{"compound": "gaseous tris(methylcyclopentadienyl)scandium (Sc(MeCp)3)", "system": "Sc atom (bonded to 15 C), isolated gas-phase molecule", "method": "HSE06 ΔSCF on r2SCAN+rVV10 geometries", "remark": "its lab check passed, but lacked some of these elements; less sure for a transition metal in a compound", "core-level Sc 2p3/2 binding-energy shift (relative to Sc bonded to 15 C in gaseous ScCp3) [eV]": -0.36}